Computed values

Hf2Au2CuZnAl2 (P-4m2) was studied in DFT (r2SCAN), where its calculated density equals 11.62 g/cc, its mean NN distance equals 2.775 Å and its ⟨d⟩ from the Hf site to its 8 NNs equals 2.788 Å. Within DFT (r2SCAN), Sc4Mn5RuSn2 (C2/m) is found to have a density of states within about 0.4 eV of the Fermi energy of 0.725 states/eV per atom, a DOS spin polarization near EF of -42.26 %, a highest Γ-point phonon frequency of the simulation cell of 240.8 1/cm, a highest spin moment of any atom of 3.823 μB and an E_mix (ref. Sc2Ru3Sn and Sc2Mn3Sn, both P-3m1) of -11.35 meV per atom. RbPbTlBr6 (No. 149) (ε_biax = +1.5% in the (11-20) plane) was studied in GW (G0W0 from r²SCAN), where its calculated band-gap energy equals 3.40 eV. Within PBEsol+DMFT, Zr2V3Ir (R-3m) is found to have a maximum dynamically screened moment of a d shell in the paramagnetic state of 0.208 μB, a largest instantaneous d-shell magnetic moment of 1.909 μB and an effective mass enhancement of 1.208. AsGa3N4 (No. 160) was studied in hybrid DFT (HSE06) (remark: doubtful), where its calculated smallest valence-to-conduction band gap at the same k-point equals 0.561 eV. Within optB88-vdW, HfSSe (P3m1) is found to have a calculated band-gap energy of 0.35 eV. SnFe2I6 (No. 12) was studied in hybrid DFT (HSE06), where its highest spin moment of any atom equals 3.674 μB. HfSnO4 (No. 119) (ε_biax = +0.8% in the (110) plane) was studied in hybrid DFT (HSE06), where its calculated smallest valence-to-conduction band gap at the same k-point equals 5.117 eV. Within SevenNet-l3i5 (machine-learned potential), Ba2S3 (No. 36) is found to have a ΔHf of -1.63 eV/atom. Within DFT (r2SCAN), ScSbO4 (Cmmm) is found to have a transverse sound velocity vt of the polycrystalline aggregate of 4.324 km/s and a θD from the mean sound velocity of 628.2 K. Within hybrid DFT (HSE06), MoCu4 (No. 139) is found to have a calculated band-gap energy of 0.00 eV. Within optB86b-vdW, RbAuI2 (No. 194) is found to have a volume per atom of 58.2 Å^3/atom. MnGa2 (No. 123) was studied in hybrid DFT (HSE06) (remark: doubtful; without LO-TO splitting), where its highest optical phonon frequency at Γ equals 265 1/cm. ordered In0.8Al0.2N (No. 119) was studied in DFT (r2SCAN), where its a equals 3.434 Å, its c equals 24.45 Å, its calculated density equals 6.405 g/cc and its mean NN distance equals 2.090 Å. Within DFT (LDA), ZrCu2 (P21/m) (on the lattice of ZrGe2) is found to have a density of states within about 0.2 eV of the Fermi energy of 1.071 states/eV per atom. Within hybrid DFT (HSE06), Sr2RuAgN (No. 123) is found to have a density of states within about 0.2 eV of the Fermi energy of 0.307 states/eV per atom, a Voigt–Reuss–Hill shear modulus of 37.40 GPa, an E_VRH of 94.75 GPa, an elastic stiffness coefficient c11 of 102.5 GPa, an elastic stiffness coefficient c12 of 18.32 GPa and an elastic stiffness coefficient c13 of 29.59 GPa.